surface dissociation step CH₂C* + * → CHC* + H* on N/Ti-terminated TiN(100) by optB88-vdW//rev-vdW-DF2 (remark: not checked against measurements) -> surface reaction energy ΔE, each adsorbate in its own cell 0.84 eV
one Rh atom on free-standing monolayer 1T-PtSe2 with two Se vacancies, one in each face and as close as they can be by r²SCAN+rVV10 (remark: this method missed its lab check) -> energy at the top of the pass-through barrier, relative to the atom far from the sheet -3.71 eV, transition-state energy of through-layer migration, bulk rhodium as reference 2.08 eV, energy change from an adatom on the pristine sheet to the transition state for crossing the sheet -0.77 eV
amorphous InGaZnO_x (In/Ga/Zn molar ratio 2/2/1), Ga atom (bonded to 4 O at 1.81 to 1.87 Å) (the lower in coupling of 2 such), defect-free quenched configuration #3 by r²SCAN with semicore states (remark: such values missed their lab check; a learned potential made the glass) -> quadrupole interaction constant C_Q of the ⁷¹Ga nucleus -17.4 MHz
monoclinic ZrO₂, space group P21/c, doped with strontium (3.12% of cation sites) and containing 1.56% compensating oxygen vacancies, lattice-matched to the polar phase's (111) plane under +3% biaxial strain, own minimum-energy orientation, cation disorder from a single Zr₃₁SrO₆₃ SQS by r²SCAN+rVV10 -> mean Bader charge on Sr atoms 1.59 e, mean Bader charge on Zr atoms 2.68 e, mean Bader charge on O atoms -1.34 e
amorphous Si3N4 with 4.3 NH2 and 4.3 NH per nm², carrying the product of Ru(dmbd)(CO)3 → Ru(dmbd)(CO)2* + CO, reaction Ru(dmbd)(CO)2* + H2 → Ru(dmbd)(CO)(H2)* + CO (with the co-reactant's H-H bond parted), 1.16 nm² cell by HSE06-D3(BJ)//r²SCAN+rVV10 (remark: not checked against measurements; its edge-sharing tetrahedra may be unusually reactive; one patch of a glass that a learned potential made; the slab has a lower form) -> reaction energy to the adsorbed products, relative to the separated reactants 1.16 eV, ΔE_rxn (separated reactants → separated products) 1.30 eV, E_des of the gaseous product 0.14 eV
Ru(0001), with a quarter layer of O in hcp hollows (2×2), surface Ru atom (bonded to 9 Ru, and to C of the adsorbate; 1.2 Å below the adsorbate-free surface's top heavy atom) beside the adsorbed product of the step Pt(MeCp)Me3 → C9H15Pt* + H* (Pt(MeCp)Me3 dissociates at a C-H bond of the ring's methyl), coverage 0.99 per nm² by RPBE ΔSCF on r²SCAN+rVV10 geometries (remark: its lab check passed, but had no case like this; the product may have lower forms) -> ruthenium 3d5/2 electron binding energy below the Fermi level after calibration against a single experimental peak 279.58 eV, XPS chemical shift of Ru 3d5/2 from the substrate component -0.41 eV
Si dangling bond (backed by two N and one O) near the interface of SiO2 on Si3N4, distance from interface 2 into the amorphous Si₃N₄: 0.7 Å by TASK (remark: one site in one model; its depth differs with its charge; the same calculation in HSE06 missed its lab check) -> ε(+1/0) − E_VBM, a-Si₃N₄ 1.44 eV
an O vacancy holding one H in amorphous In-Ga-Zn oxide (In:Ga:Zn = 10:1:1), mean over sites, Fermi level at the conduction band minimum, against ½O2 and ½H2 by DD-PBE0 (remark: a learned potential made the glass; not checked against measurements; some of its traps are shallow in r2SCAN, and may ionise in a larger cell) -> formation energy at charge -1 4.58 eV
4H-CSi, Pd(C) defect, 4H, hexagonal C site, charge state +2 by DFT-PBEsol (remark: from a small supercell, whose images affect the defect strongly) -> smallest eigenvalue of the on-site force-constant matrix of Pd 16.8 eV/Å², on-site IFC of Pd (intermediate axis) 16.8 eV/Å², Pd self-force constant along the stiffest principal axis 17.5 eV/Å²
alpha-quartz O₂Si, B(Si)-As(Si) associate, charge 0, atom: B with 4 O at 1.42 to 1.71 Å, part of the defect by PBEsol ΔSCF on r²SCAN geometries (remark: such values missed their lab check, which had only other elements) -> B 1s core-level shift with respect to B_Si in the -1 charge state 1.27 eV
conversion of Al(N(CH₃)₂)2 and Ta(CH₃)₃Cl₂ into Al(N(CH₃)₂)2Cl and Ta(CH₃)₃Cl (all adsorbed) on the aluminum-terminated (110) face of Al₃Ta by harmonic transition-state theory on rev-vdW-DF2 (remark: this method missed its lab check on barriers; the program warned about an electronic state) -> log10 of the reverse rate coefficient in s⁻¹ per surface site at 300 °C, for unit coverages of the reacting species -4.4
Zr-doped Pca21 HfO₂, 75% of cation sites, with (010)-layered dopants occupying adjacent cation planes in sequence, no applied stress, Zr₂₄Hf₈O₆₄ supercell, polarity inversion in 32 f.u. via the lowest-energy unconstrained route found by r²SCAN+rVV10 (remark: not checked against measurements) -> ferroelectric switching barrier 49.2 meV per formula unit